First-principles data

crystal & case & functional & remark & result \\
\hline
In-Ga-Zn oxide (amorphous, 10:1:1 metal atomic ratio) & O atom (neighbours In at 2.06 Å (which has 4 O), In at 2.20 Å (6 O), In at 2.20 Å (6 O), In at 2.42 Å (5 O); 2.83 Å from the defect) at an O vacancy (charge 0; the missing O was bonded to 2 In and 1 Ga; nearest metals Ga at 1.8 Å, In at 2.1 Å, In at 2.6 Å, In at 3.1 Å and In at 3.2 Å), broadening of 1 eV, energy axis shifted so the ZnO peak matches experiment & r2SCAN with half a core hole & not checked against measurements; a learned potential made the glass; it may ionize in a larger cell & O K-edge absorption cross section at the 1st of 3 peaks 1.44 Mb; maximum cross-section σ_max of O K-edge absorption peak 2 of 3 0.72 Mb; O K-edge XAS peak height (absolute cross section, 3rd of 3 peaks) 0.64 Mb \\
gas-phase dissociative ionization e⁻ + Si(NMe2)3(OH) → Si(NMe2)2(OH) + NMe2⁺ + 2 e⁻ & - & B2GP-PLYP-D3(BJ)//ωB97X-D3(BJ) & not checked against measurements; a ground state's spin is unsure; the ion is taken intact, though it has a lower isomer & 0 K thermochemical threshold energy 13.05 eV \\
the reaction PH3* → PH2* + H* on Mo(110) & - & harmonic transition-state theory on rev-vdW-DF2 & this method missed its lab check on barriers; no saddle, as the path falls straight to the products; a reactant or product has no intact minimum; further bonds break past the saddle & 300 °C reverse rate constant per site at unit coverages, log10(k/s⁻¹) 3.3 \\
[Fe(C₇H₆N₂)(OH)(H₂O)₄]²⁺(aq) & octahedral, sextet, ligand bound by 1 ring N, protonated at ring N; ligand, in any protonation state: benzimidazole & ωB97M-V/SMD//B3LYP-D4 with no outer waters & - & WBI(Fe–N_ring) 0.30; Wiberg bond order of the Fe–hydroxide bond 0.70; minimum Fe–water Wiberg bond order 0.17; largest Fe–O(water) Wiberg bond index 0.21 \\
indium nitride & P substituting for N (P(N)), neutral charge state & r²SCAN & - & d(P–In) for the 3 closest In atoms 2.43 Å; P–In stretching force constant for the 3 nearest In neighbors 8.7 eV/Å²; interatomic distance r(P–In) to the 4th closest In atom 2.45 Å; bond-stretching force constant k between P and its 4th closest In atom 8.0 eV/Å² \\
clean Ru(0001) & surface Ru atom (bonded to 9 Ru, and to C of the adsorbate; 0.1 Å above the adsorbate-free surface's top heavy atom) beside intact adsorbed CO, adsorbate coverage of 0.99 per nm² & r2SCAN+rVV10 & - & shortest Ru–Ru bond length 2.70 Å; longest Ru–Ru bond length 2.72 Å; distance from surface Ru to the bonded C atom of the adsorbate 1.88 Å \\
amorphous HfOF2 & reaction Hf(hfac)2* + F* + Hhfac(g) → Hf(hfac)3* + HF(g) at a top Hf atom (originally bonded to 6 F), 1.39 nm² cell & RPBE//r2SCAN+rVV10 & not checked against measurements; a state may be metastable; crowded by its periodic images; one site of one small amorphous model & reaction energy of the ligand uptake step 2.93 eV \\
Ti adsorbed on a freestanding phosphorene monolayer & - & r2SCAN+rVV10 & the same atoms are lower as another defect; not checked against measurements & E_f^0 referenced to hcp titanium 1.56 eV \\
monoclinic HfO2(010) between W(110) electrodes & O atom (bonded to 4 Hf at 2.10 to 2.35 Å; 3.9 Å into the monoclinic HfO2(010) from the electrode's outer plane) in a stack & r2SCAN ΔSCF & atoms' shifts narrowly missed their lab check; one small model of the interface; the shift's zero is unsure by a few tenths of an eV & O 1s XPS chemical shift referenced to the average binding energy of sites 3 to 5.5 Å from the metal in monoclinic HfO₂(010) 0.26 eV \\
free pair of neutral cesium and tantalum atoms & lowest-energy electronic solution found & scalar-relativistic r2SCAN & - & energy of the second-lowest electron configuration found relative to the lowest at r = 1.1 Å 0.86 eV; energy of the second-lowest electron configuration found relative to the lowest at r = 1.2 Å 0.57 eV; energy of the second-lowest electron configuration found relative to the lowest at r = 1.3 Å 0.27 eV; energy of the second-lowest electron configuration found relative to the lowest at r = 1.4 Å 0.18 eV; energy of the second-lowest electron configuration found relative to the lowest at r = 1.5 Å 0.76 eV; energy of the second-lowest electron configuration found relative to the lowest at r = 1.6 Å 0.94 eV \\
free pair of neutral neon and zinc atoms & lowest state identified, spin-unrestricted SCF & scalar-relativistic r2SCAN & - & net unpaired electron count at an internuclear distance of 1.6 Å 0.00; net unpaired electron count at an internuclear distance of 1.8 Å 0.00; net unpaired electron count at an internuclear distance of 2 Å 0.00; net unpaired electron count at an internuclear distance of 2.2 Å 0.00; net unpaired electron count at an internuclear distance of 2.4 Å 0.00; net unpaired electron count at an internuclear distance of 2.6 Å 0.00 \\
Zr in place of Ga at the 180° domain wall on (21-30) in wurtzite GaN & an IDB* with a kink every 2½ cells, whose step moves those kinks, charge +1, one defect per 87 Å² of wall & LDA on r2SCAN+rVV10 geometries & not checked against measurements & total barrier to moving the same area of domain wall with no defect present 1.146 eV \\